compound	symmetry	case	functional	calculated direct gap Eg,dir [eV]	experiment
Tl2SnF6	P-3m1	-	HSE06@PBE	5.334	-
GaSe	-	2D sheet, using the GaS cell parameters	HSE06@PBE	3.599	-
Tl2Al2SSe3	P3m1	-2.4% uniaxial strain along [1-100], other dimensions held	HSE06	1.350	-
RbPb2I5	I4/mcm	pressurized to 6 GPa	PBEsol+D3	1.482	-
GeSiO4	P2_1	+1.6% strain applied along the [001] axis	PBE0@PBE	6.885	-
AlBN2	Cm	ε_biax = -0.5% in the (001) plane	HSE06@PBE	4.059	-
Hf2TiS6	-	sheet, -0.5% biaxial strain in its plane	vdW-DF	0.649	-
B2 RbCl	-	ε_biax = +2.4% in the (110) plane	PBEsol	4.854	unstrained RbCl (Fm-3m): band gap 8.3 eV
Bi3InS3Se3	R3m	ε_biax = +1% in the (001) plane	PBE0	1.491	-
SnGeSi2O8	Pm	+1% biaxial strain in the (010) plane	GW (G0W0 from PBE)	3.891	-
Al4PAs2Sb	Pmm2	+0.5% strain applied along the [001] axis	PW91	0.981	-
vacancy-ordered double perovskite K2PtBr6	Fm-3m	-	HSE06@PBE	1.870	-
InAl2P2As	P3m1	-	GW (G0W0 from PBE)	1.401	-
MgZnPI	P3m1	-	LDA	0.908	-
MgCdAl4O8	F-43m	-	PBEsol	3.565	-
SiGe5N8	Pm	-	HSE06@PBE	3.736	-